First-principles data

According to PBE, WMo2 in I4/mmm has a DOS within ~0.2 eV of E_F of 0.570 states/eV per atom and a mean carrier speed at the Fermi energy of 7.024 10⁵ m/s.
According to PBEsol, titanium monoaluminide in P-3m1 has a DOS within ~0.2 eV of E_F of 0.756 states/eV per atom and a mean carrier speed at the Fermi energy of 3.698 10⁵ m/s.
According to PBEsol, shandite-type Ni3Sn2S2 (-2.4% uniaxial strain along [0001]) has a DOS within ~0.2 eV of E_F of 0.472 states/eV per atom, a strain energy of 4.479 meV atom⁻¹ and a uniaxial stress (tension positive) of -3.929 GPa.
According to r2SCAN, niobium dicarbide in P6/mmm has a DOS within ~0.2 eV of E_F of 0.435 states/eV per atom and a mean carrier speed at the Fermi energy of 8.414 10⁵ m/s.
According to SCAN, VZrTiN3 (vanadium zirconium titanium nitride) in I4mm has a DOS within ~0.2 eV of E_F of 0.522 states/eV per atom.
According to LDA, B2 ScRu (-1% biaxial strain in the (001) plane) has a DOS within ~0.2 eV of E_F of 0.846 states/eV per atom, a mean carrier speed at the Fermi energy of 5.534 10⁵ m/s, a free-carrier plasma energy averaged over all directions of 7.758 eV, an intraband plasma energy for polarisation parallel to the basal plane of 7.780 eV, a ħω_p,c of 7.714 eV and a bulk resistivity × MFP, directional mean of 6.110 10⁻¹⁶ Ω m².
At the PBE level, LiPt2 intermetallic in Fd-3m shows a DOS within ~0.2 eV of E_F of 0.387 states/eV per atom.
According to PBEsol, CaPb2Bi2 intermetallic in P-3m1 (remark: doubtful) has a DOS within ~0.2 eV of E_F of 0.440 states/eV per atom.
According to r2SCAN, LaGa2 in P6/mmm has a DOS within ~0.2 eV of E_F of 0.461 states/eV per atom, a mean carrier speed at the Fermi energy of 5.151 10⁵ m/s, a free-carrier plasma energy averaged over all directions of 3.842 eV, an intraband plasma energy for polarisation parallel to the basal plane of 4.082 eV, a ħω_p,c of 3.311 eV and a bulk resistivity × MFP, directional mean of 18.77 10⁻¹⁶ Ω m².
At the r2SCAN level, bcc elemental potassium shows a DOS within ~0.2 eV of E_F of 0.721 states/eV per atom, a mean carrier speed at the Fermi energy of 8.695 10⁵ m/s, a free-carrier plasma energy averaged over all directions of 4.237 eV and a bulk resistivity × MFP, directional mean of 22.98 10⁻¹⁶ Ω m². Experiment gives it a plasma energy of 3.94 eV (from optical plasma edge, core polarisation neglected).
According to LDA, AuCu3-type LaPd3 has a DOS within ~0.2 eV of E_F of 0.241 states/eV per atom, a mean carrier speed at the Fermi energy of 7.320 10⁵ m/s, a polycrystalline shear modulus in the Voigt-Reuss-Hill approximation of 55.23 GPa, an E_Hill of 146.9 GPa, an elastic modulus C11 of 206.5 GPa and an elastic modulus C12 of 113.0 GPa.
At the LDA level, AlB2-type niobium diboride (+1% uniaxial strain along [0001]) shows a DOS within ~0.2 eV of E_F of 0.339 states/eV per atom and a mean carrier speed at the Fermi energy of 8.272 10⁵ m/s.